DFT results

CdMg2O4Zn(11-20) slab in P3m1, #156, slab thickness = 8.3 Å; HSEsol; IP 6.4 eV
Al2LaRh in Cmcm, #63; DFT-r2SCAN; volume per atom 21 Å^3/atom
ordered W0.125Mo0.875 in R-3m, #166, point defect Mn_Mo (site 1 of 3), substituted fraction x = 1/28; r2SCAN+rVV10; D(E) averaged from about 0.4 eV below to about 0.4 eV above E_F 0.573 states/eV per atom; spin polarisation of the electronic states near the Fermi level 6.77 %; total magnetic moment per cell 3.346 μB; maximum local spin moment 3.454 μB
ordered Hf0.5Zr0.5Ga(110) slab in I41md, #109, slab thickness = 8.1 Å; DFT-PBEsol; average nearest-neighbor distance ⟨d_NN⟩ 2.609 angstrom; vertical distance between the film's topmost and bottommost nuclei 6.806 angstrom; minimum distance between any two atoms 2.481 angstrom